Ca1 Co4 Mg1 in #216 / r2SCAN+rVV10 / net spin moment: 1.0 Bohr magnetons per atom
Al2 Co3 Mn1 in #164, [0001] axis strained uniaxially by +1.5% / r²SCAN / electronic density of states near the Fermi level (within about 0.4 eV): 0.536 states/eV per atom / spin polarization near the Fermi level: 36.93 % / max. atomic spin moment ms: 2.945 Bohr magnetons
Cd1 Hg3 S3 Se1 in #160 / HSE06 / computed electronic band gap: 0.0 eV
Au7 Hf1 Pt1 in #44 / SevenNet-0 (machine-learned potential) / softest optical mode frequency at q = 0 (negative if unstable): 42.41 cm⁻¹